{"compound": "AgInGeTe4", "space_group": "I-4", "method": "r2SCAN", "remark": "doubtful", "static dielectric constant ε0": 11.8}
{"compound": "RbK3Zn2As2H2", "space_group": "Pm", "system": "-3.6% uniaxial strain along [001], other dimensions held", "method": "PBEsol", "static dielectric constant ε0": 10.0}
{"compound": "InGa2P3", "space_group": "Cmc21", "system": "+2.4% biaxial strain in the (100) plane", "method": "r2SCAN", "remark": "doubtful", "static dielectric constant ε0": 12.2}
{"compound": "NaAgF2", "space_group": "P21/m", "system": "+2% uniaxial strain along [100]", "method": "r2SCAN", "static dielectric constant ε0": 8.7}
{"compound": "NaLi2BiBr6", "space_group": "R-3", "method": "r2SCAN", "static dielectric constant ε0": 11.2}
{"compound": "Ca4GeTe5", "space_group": "I4", "method": "PBEsol", "static dielectric constant ε0": 20.7}
{"compound": "AgBC4N4", "space_group": "P-43m", "system": "+1.5% uniaxial strain along [111]", "method": "PBEsol", "static dielectric constant ε0": 3.0}
{"compound": "Mg2HgZn2S5", "space_group": "I-4m2", "system": "at 1.5 GPa", "method": "r2SCAN", "static dielectric constant ε0": 9.8}
{"compound": "delafossite CuGaO2", "space_group": "R-3m", "system": "at 7.5 GPa", "method": "r2SCAN", "static dielectric constant ε0": 9.5}
{"compound": "LaTlSTe", "space_group": "R3m", "method": "PBEsol", "static dielectric constant ε0": 20.0}
{"compound": "Li2In2Se3Te", "space_group": "C2", "method": "PBEsol", "static dielectric constant ε0": 9.5}
{"compound": "GaPSSe3", "space_group": "P1", "system": "+1.5% biaxial strain in the (001) plane", "method": "PBEsol", "static dielectric constant ε0": 10.4}
{"compound": "LiHg2AlSe4", "space_group": "I-4", "system": "+3% biaxial strain in the (110) plane", "method": "PBEsol", "remark": "doubtful", "static dielectric constant ε0": 15.2}
{"compound": "Ga2Al3P4As", "space_group": "Imm2", "system": "-1.2% biaxial strain in the (010) plane", "method": "PBEsol", "remark": "doubtful", "static dielectric constant ε0": 11.4}
{"compound": "AlGa2PAs2", "space_group": "I-4m2", "system": "+3% uniaxial strain along [100]", "method": "r2SCAN+D4", "static dielectric constant ε0": 11.8}
{"compound": "Rb3La3S3Te2Se", "space_group": "Cm", "method": "r2SCAN", "static dielectric constant ε0": 12.2}